Computed values

TS1 for Al–O cleavage by H3PO4 in the Al2O3 cluster model Al(OH)F(H2O)-OAl(OH)2(H2O) in aqueous solution, 3 further explicit waters, etchant at 1 mol/L, a path on which the metal first binds the new group; at this point: Al-O forms | ωB97M-V/SMD//B3LYP-D4 | Wiberg bond order between the central Al and the leaving O: 0.43 | IAO partial charge of the central Al: 1.58 e | q_IAO(leaving O): -0.89 e | Wiberg bond order of the Al–O bond being formed: 0.19
second transition state in the aqueous cleavage of the Al-O bond of Al(OH)2(H2O)-OAl(OH)2(H2O) (a cluster model of Al2O3) by acetic acid, 3 further explicit waters, etchant at 1 mol/L, a path on which the metal first binds the new group; at this point: Al-O breaks | ωB97M-V/SMD//B3LYP-D4 | Wiberg bond order between the central Al and the leaving O: 0.14 | IAO partial charge of the central Al: 1.55 e | q_IAO(leaving O): -0.92 e
second intermediate in the aqueous cleavage of the Al-O bond of Al(OH)2(H2O)-OSi(OH)3 (a cluster model of a silicate of Al) by NH2OH (by its O), 3 further explicit waters, etchant at 1 mol/L, a path on which the metal first binds the new group; at this point: with the bond whole and a new group other than water on the metal | ωB97M-V/SMD//B3LYP-D4 | Wiberg bond order between the central Al and the leaving O: 0.30 | IAO partial charge of the central Al: 1.45 e | q_IAO(leaving O): -0.87 e
2nd TS for Al-O cleavage with HF2⁻(aq) as the etching species and the Al(OH)F(H2O)-OAl(OH)2(H2O) cluster standing in for Al2O3, 3 further explicit waters, etchant at 1 mol/L, a path on which the metal first binds the new group; at this point: Al-F forms | ωB97M-V/SMD//B3LYP-D4 | Wiberg bond order between the central Al and the leaving O: 0.39 | IAO partial charge of the central Al: 1.53 e | q_IAO(leaving O): -0.92 e | Wiberg bond order of the Al–F bond being formed: 0.14
the intermediate in the aqueous cleavage of the Al-O bond of Al(OH)2(H2O)-OAl(OH)2(H2O) (a cluster model of Al2O3) by acetic acid, 3 further explicit waters, etchant at 1 mol/L, a path on which the metal first binds the new group; at this point: with the bond whole and a new group other than water on the metal | ωB97M-V/SMD//B3LYP-D4 | Wiberg bond order between the central Al and the leaving O: 0.44 | IAO partial charge of the central Al: 1.51 e | q_IAO(leaving O): -0.91 e
second intermediate in the aqueous cleavage of the Al-O bond of Al(OH)2(H2O)-OAl(OH)2(H2O) (a cluster model of Al2O3) by HO2⁻ (keeping its O-O bond), 3 further explicit waters, etchant at 1 mol/L, a path on which the metal first binds the new group; at this point: with the bond whole and a new group other than water on the metal | ωB97M-V/SMD//B3LYP-D4 | Wiberg bond order between the central Al and the leaving O: 0.59 | IAO partial charge of the central Al: 1.49 e | q_IAO(leaving O): -1.11 e
second transition state in the aqueous cleavage of the Al-O bond of [Al(OH)3-OSi(OH)3]⁻ (a cluster model of a silicate of Al) by HF2⁻, 3 further explicit waters, etchant at 1 mol/L, a path on which the metal first binds the new group; at this point: Al-F forms | ωB97M-V/SMD//B3LYP-D4 (remark: continuum solvation is poor at so high a charge) | Wiberg bond order between the central Al and the leaving O: 0.55 | IAO partial charge of the central Al: 1.49 e | q_IAO(leaving O): -1.08 e | Wiberg bond order of the Al–F bond being formed: 0.14
third transition state in the aqueous cleavage of the Al-O bond of Al(OH)2(H2O)-OSi(OH)3 (a cluster model of a silicate of Al) by HF with H3O⁺, 3 further explicit waters, etchant at 1 mol/L, its parts already together, a path on which the metal first binds the new group; at this point: Al-O breaks | ωB97M-V/SMD//B3LYP-D4 | Wiberg bond order between the central Al and the leaving O: 0.12 | IAO partial charge of the central Al: 1.63 e | q_IAO(leaving O): -0.88 e
second intermediate in the aqueous cleavage of the Al-O bond of Al(OH)2(H2O)-OSi(OH)3 (a cluster model of a silicate of Al) by H3PO4, 3 further explicit waters, etchant at 1 mol/L, a path on which the metal first binds the new group; at this point: with the bond whole and a new group other than water on the metal | ωB97M-V/SMD//B3LYP-D4 | Wiberg bond order between the central Al and the leaving O: 0.56 | IAO partial charge of the central Al: 1.49 e | q_IAO(leaving O): -1.07 e